DFT results

Crystal  Symmetry  System  Theory  Remark  Result  experiment
ordered Al0.5Ga1.5O3  Cm, No. 8  (001) biaxial strain, ε = +1.5%  GFN1-xTB (tight binding)  -  average volume per atom 11 Å³/atom  -
Fe1 Hf1 Se1  F-43m, No. 216  [111] axis strained uniaxially by -1.2%  GGA-PBEsol  -  DOS at the Fermi level 0.089 states/eV per atom; E_strain 1.331 meV per atom; uniaxial stress σ (positive in tension) -2.247 GPa  -
Mo2 Te6 W1  P3m1, No. 156  -  rev-vdW-DF2  -  mass density 8.233 g/cc; mean NN distance 2.733 Å; unit-cell parameter a 3.541 Å; lattice parameter c 21.20 Å; average of the 3 shortest interatomic distances from the Te site 2.734 Å  -
Pd  Fm-3m  -  PBE+SOC  -  electronic DOS in a window of about ±0.2 eV centered on the Fermi energy 2.121 states/eV per atom; avg. Fermi velocity vF 2.812 10⁵ m/s  -
Co1 Fe1 Ni1 Pt1  Pmmm, No. 47  uniaxially strained by +1.5% along [010], zero transverse strain  RPBE  doubtful  avg. Fermi velocity vF 3.811 10⁵ m/s  -
CdI2-type SnSe2  -  -  HSE06 hybrid DFT  doubtful: the step to a band edge, which was taken from another method's bands, may not hold here  computed lowest direct bandgap 1.131 eV  smallest direct gap = 1.62 eV (CdI2 type (C6), direct transition, optical absorption)
TiSi2C3  P3m1  -  GGA-PBEsol  -  bulk modulus B0 198 GPa  -
As2 Pt1  Pnnm, No. 58  in the NiAs2 lattice  RPBE  -  electronic DOS in a window of about ±0.2 eV centered on the Fermi energy 0.123 states/eV per atom  -